Computed values

Formula & Space group & System & Theory & Remark & Result \\
\hline
ScIrRh6 & Fm-3m & neutral Ir-on-Rh antisite, 32-atom cell & LDA & - & mean density of states in a window of roughly ±0.4 eV centred on EF 0.923 states/eV per atom \\
La3Al4 & Immm & - & SG4 & - & mean density of states in a window of roughly ±0.4 eV centred on EF 1.068 states/eV per atom \\
Co3Al3Si & R-3m & neutral Si vacancy (VSi), 28-atom cell & PBEsol & - & mean density of states in a window of roughly ±0.4 eV centred on EF 0.546 states/eV per atom; degree of spin polarisation around EF 7.33 %; total spin magnetic moment of the cell 2.359 μB; largest local magnetic moment (spin contribution) 0.216 μB \\
Pt4Zn3Au & Fmm2 & - & r2SCAN & - & mean density of states in a window of roughly ±0.4 eV centred on EF 0.363 states/eV per atom; Hill shear modulus 39.57 GPa; E_VRH 110.8 GPa; alloy formation enthalpy from the Pmmn parent compounds PtZn and PtAu 4.562 meV per atom; isotropic Poisson ratio (VRH) 0.401; longitudinal wave velocity of the polycrystalline aggregate 3.833 km s⁻¹ \\
Hf3NbTi2C6 & C2/m & neutral Ti vacancy (VTi), 24-atom cell & r2SCAN & - & mean density of states in a window of roughly ±0.4 eV centred on EF 0.294 states/eV per atom \\
HfTiSb & P4/nmm & - & HSE06 & - & mean density of states in a window of roughly ±0.4 eV centred on EF 0.461 states/eV per atom \\
Sc6Al2CN & Fm-3m & neutral antisite Sc on the Al sublattice (ScAl), 40-atom cell & LDA & - & mean density of states in a window of roughly ±0.4 eV centred on EF 0.590 states/eV per atom \\
Cu2FeSnS4 & P-42m & neutral Fe vacancy (VFe), 32-atom cell & r2SCAN & - & mean density of states in a window of roughly ±0.4 eV centred on EF 0.419 states/eV per atom; degree of spin polarisation around EF -11.35 %; total spin magnetic moment of the cell 4.775 μB; largest local magnetic moment (spin contribution) 3.394 μB \\
TaMoSi & P-62m & - & optB88-vdW & - & mean density of states in a window of roughly ±0.4 eV centred on EF 0.388 states/eV per atom \\
Sr4AgAu3Bi4 & P-43m & - & r2SCAN+rVV10 & doubtful & mean density of states in a window of roughly ±0.4 eV centred on EF 0.111 states/eV per atom \\
Pt4AuCu & P4/mmm & neutral Au vacancy, 24-atom cell & MS-B86bl & - & mean density of states in a window of roughly ±0.4 eV centred on EF 1.152 states/eV per atom \\
beta-W & - & substitutional Ag atom (AgW) (14-fold site), 12.5% Ag & LDA & - & mean density of states in a window of roughly ±0.4 eV centred on EF 0.706 states/eV per atom \\
Zr3CrAl2C2 & P3m1 & neutral Al-on-Zr antisite (site 1 of 3), 32-atom cell & HISS & - & mean density of states in a window of roughly ±0.4 eV centred on EF 0.246 states/eV per atom; degree of spin polarisation around EF -9.39 %; total spin magnetic moment of the cell 8.911 μB; largest local magnetic moment (spin contribution) 2.665 μB \\
Y2Au3Al4Sn & C222 & - & HISS & - & mean density of states in a window of roughly ±0.4 eV centred on EF 0.241 states/eV per atom \\
Ti4SiN2 & Cmcm & - & HSEsol & - & mean density of states in a window of roughly ±0.4 eV centred on EF 0.385 states/eV per atom \\
La2CoMnO6 & R-3 & Al at the Mn position (AlMn), 1 in 4 & r2SCAN & - & mean density of states in a window of roughly ±0.4 eV centred on EF 0.214 states/eV per atom; degree of spin polarisation around EF -85.53 %; total spin magnetic moment of the cell 22 μB; largest local magnetic moment (spin contribution) 2.783 μB \\
Ba4Cu3O6Se & Im-3m & neutral Cu vacancy (VCu), 28-atom cell & r2SCAN & doubtful: the average over energy may be far from the value at the Fermi level itself, and can even change the other way & mean density of states in a window of roughly ±0.4 eV centred on EF 0.280 states/eV per atom \\
Ca3PtZn3 & P-1 & - & HSE06 & - & mean density of states in a window of roughly ±0.4 eV centred on EF 0.492 states/eV per atom \\
Mg2Ag3In & Cmmm & neutral C in an interstitial position (C_i), 36-atom cell & PBEsol & - & mean density of states in a window of roughly ±0.4 eV centred on EF 0.271 states/eV per atom \\
TiTaWMo & F-43m & - & HSE06 & - & mean density of states in a window of roughly ±0.4 eV centred on EF 0.978 states/eV per atom \\
Ca2InGaN2 & P4mm & - & AM05 & doubtful & mean density of states in a window of roughly ±0.4 eV centred on EF 0.124 states/eV per atom \\
CrRh2Ni5 & Pbam & neutral Ni vacancy (site 3 of 3), 32-atom cell & r2SCAN & - & mean density of states in a window of roughly ±0.4 eV centred on EF 1.280 states/eV per atom; degree of spin polarisation around EF -5.27 %; largest local magnetic moment (spin contribution) 2.288 μB \\
In2Al2NAs3 & Amm2 & Cd substituting for In (next to 2 As and 2 N), 25% Cd & HSE06 & - & mean density of states in a window of roughly ±0.4 eV centred on EF 0.172 states/eV per atom \\
Fe2GaAl & P4/mmm & - & PBEsol & - & mean density of states in a window of roughly ±0.4 eV centred on EF 1.077 states/eV per atom; degree of spin polarisation around EF -56.35 %; largest local magnetic moment (spin contribution) 0.698 μB \\